First-principles data

When Ga on Zn's site next to a vacancy of O in InGaZnO4 in P2/m (with its cations ordered, on the O site with 3 In + 1 Zn neighbours at a mean 2.12 Å, net spin 1 μB at charge +2 and 0 μB at charge +1, in a metastable form at charge +1) is calculated with r2SCAN + one-dimensional multiphonon theory with HSE06 coupling (remark: one charge is never the lowest (negative U); the pair isn't bound at some charges; one vibration describes it poorly; such values missed their lab check badly, and real capture can be far faster), the σ$_p$(T = 300 K) for direct multiphonon capture of a hole at a defect of charge +1 is 2.4e-20 cm².

We ran ωB97M-V//r2SCAN+rVV10 on tBuNH2 adsorbed on Si(100)-(2×1), with one OH and one H on each dimer, and every OH on the same side of the row (coverage 0.85 per nm², intact) (remark: not checked against measurements) and found that its E$_{ads}$ (negative for stable adsorption) is -0.85 eV.